First-principles data

Formula, Case, Theory, Remark, Result
amorphous Ga2O3, "Ga atom (bonded to 5 O; 3.84 Å from the defect) at interstitial H (charge +1; as a hydroxyl; nearest metals Ga at 2.4 Å, Ga at 2.4 Å, Ga at 2.8 Å, Ga at 3.0 Å and Ga at 3.3 Å)", LAK on r2SCAN geometries, such values missed their lab check; a learned potential made the glass, ⁷¹Ga C_Q -26.8 MHz
amorphous In-Ga-Zn-O (In:Ga:Zn = 3:2:1), "Ga atom (bonded to 5 O at 1.88 to 2.32 Å), no defects, quench #5", LAK on r2SCAN geometries, such values missed their lab check; a learned potential made the glass, ⁷¹Ga C_Q -17.2 MHz
amorphous Ga-Zn oxide (Ga:Zn = 2:1), "Ga atom (bonded to 4 O; 3.27 Å from the defect) at an O vacancy (charge +2; the missing O was bonded to 3 Ga; nearest metals Ga at 2.5 Å, Ga at 3.3 Å, Zn at 3.3 Å, Zn at 3.4 Å and Ga at 3.5 Å)", r²SCAN, such values missed their lab check; a learned potential made the glass; includes a lasting rearrangement of the glass, ⁷¹Ga C_Q -19.8 MHz; electric field gradient asymmetry parameter 0.88
amorphous In-Ga oxide (In:Ga = 1:5), "Ga atom (bonded to 5 O; 3.86 Å from the defect) at an O vacancy (charge 0; the missing O was bonded to 1 In and 2 Ga; nearest metals Ga at 1.4 Å, In at 2.0 Å, Ga at 2.7 Å, Ga at 2.9 Å and Ga at 3.3 Å)", r²SCAN, such values missed their lab check; a learned potential made the glass, ⁷¹Ga C_Q -7.0 MHz; electric field gradient asymmetry parameter 0.74
amorphous In-Ga-Zn oxide (In:Ga:Zn = 2:3:1), "Ga atom (bonded to 5 O at 1.83 to 2.08 Å), defect-free, quenched sample 6", r2SCAN with semicore states, such values missed their lab check; a learned potential made the glass, ⁷¹Ga C_Q -28.4 MHz
amorphous In-Ga-Zn-O (In:Ga:Zn = 1:3:2), "Ga atom (bonded to 4 O at 1.83 to 1.88 Å), no defects, quench #6", LAK on r2SCAN geometries, such values missed their lab check; a learned potential made the glass, ⁷¹Ga C_Q -17.8 MHz
amorphous In-Ga-O with In:Ga = 1:1, "Ga atom (bonded to 5 O; to 4 O without the defect; 2.67 Å from the defect) at interstitial H (charge +1; as a hydroxyl; nearest metals Ga at 2.5 Å, In at 2.6 Å, Ga at 2.6 Å, Ga at 2.7 Å and In at 2.8 Å)", LAK on r2SCAN geometries, such values missed their lab check; a learned potential made the glass; includes a lasting rearrangement of the glass, ⁷¹Ga C_Q 28.6 MHz
amorphous In-Ga-Zn-O (In:Ga:Zn = 1:4:1), "Ga atom (bonded to 4 O at 1.77 to 1.86 Å), no defects, quench #6", r2SCAN with semicore states, such values missed their lab check; a learned potential made the glass, ⁷¹Ga C_Q -22.6 MHz
amorphous In-Ga-Zn-O (In:Ga:Zn = 1:3:6), "Ga atom (bonded to 4 O; 3.32 Å from the defect) at an O vacancy holding one H (charge +1; as H on metal; the missing O was bonded to 4 Zn; nearest metals Zn at 2.0 Å, Zn at 2.0 Å, Zn at 2.9 Å, Zn at 2.9 Å and Zn at 3.3 Å)", r²SCAN, such values missed their lab check; a learned potential made the glass, ⁷¹Ga C_Q 17.8 MHz; electric field gradient asymmetry parameter 0.21
amorphous Ga-Zn-O with Ga:Zn = 5:1, "Ga atom (bonded to 5 O; 2.18 Å from the defect) at an O vacancy holding one H (charge +1; as H on metal; the missing O was bonded to 2 Ga and 1 Zn; nearest metals Ga at 1.8 Å, Ga at 2.2 Å, Zn at 2.4 Å, Ga at 2.9 Å and Ga at 3.1 Å)", HSE06 on r2SCAN geometries, such values missed their lab check; a learned potential made the glass, ⁷¹Ga C_Q 25.6 MHz
amorphous In-Ga-Zn-O (In:Ga:Zn = 4:2:3), "Ga atom (bonded to 4 O; 3.69 Å from the defect) at an O vacancy (charge 0; the missing O was bonded to 2 In and 2 Zn; nearest metals Zn at 1.8 Å, In at 1.9 Å, Zn at 2.1 Å, In at 2.4 Å and Ga at 3.4 Å)", LAK on r2SCAN geometries, such values missed their lab check; a learned potential made the glass, ⁷¹Ga C_Q -9.2 MHz
amorphous In-Ga-Zn-O (In:Ga:Zn = 2:1:1), "Ga atom (bonded to 5 O; 3.56 Å from the defect) at an O vacancy holding one H (charge -1; as H on metal; the missing O was bonded to 1 Ga and 2 Zn; nearest metals Zn at 1.6 Å, Ga at 1.6 Å, Zn at 2.6 Å, Zn at 2.7 Å and Zn at 3.4 Å)", HSE06 on r2SCAN geometries, "such values missed their lab check; a learned potential made the glass; it may ionize in a larger cell; metals trap two of the electrons, and in HSE06 such forms are almost never as stable as charge +1", ⁷¹Ga C_Q 16.0 MHz
amorphous Ga-Zn oxide (Ga:Zn = 1:1), "Ga atom (bonded to 4 O at 1.82 to 1.90 Å) (the lower in coupling of 2 such), defect-free, quenched sample 6", LAK on r2SCAN geometries, such values missed their lab check; a learned potential made the glass, ⁷¹Ga C_Q -13.7 MHz
amorphous Ga-Zn-O with Ga:Zn = 1:2, "Ga atom (bonded to 4 O; 3.99 Å from the defect) at an O vacancy (charge +2; the missing O was bonded to 4 Zn; nearest metals Zn at 2.2 Å, Zn at 2.6 Å, Zn at 2.8 Å, Ga at 3.1 Å and Zn at 3.3 Å)", LAK on r2SCAN geometries, such values missed their lab check; a learned potential made the glass; includes a lasting rearrangement of the glass, ⁷¹Ga C_Q 11.7 MHz
amorphous In-Ga-O with In:Ga = 1:2, "Ga atom (bonded to 5 O; 3.65 Å from the defect) at interstitial H (charge +1; as a hydroxyl; nearest metals Ga at 2.4 Å, In at 2.8 Å, Ga at 2.8 Å, In at 3.0 Å and Ga at 3.1 Å)", r²SCAN, such values missed their lab check; a learned potential made the glass, ⁷¹Ga C_Q 18.3 MHz; electric field gradient asymmetry parameter 0.43
amorphous In-Ga-Zn oxide (In:Ga:Zn = 5:1:6), "Ga atom (bonded to 4 O; 2.42 Å from the defect) at an O vacancy with one H 2.7 Å away (charge -1; as H on metal; the missing O was bonded to 2 In and 2 Zn; the metals nearest to the vacant site are In at 1.7 Å, Zn at 1.9 Å, In at 2.0 Å, Zn at 2.7 Å and Ga at 3.6 Å)", LAK on r2SCAN geometries, "such values missed their lab check; a learned potential made the glass; it may ionize in a larger cell; metals trap two of the electrons, and in HSE06 such forms are almost never as stable as charge +1", ⁷¹Ga C_Q -12.9 MHz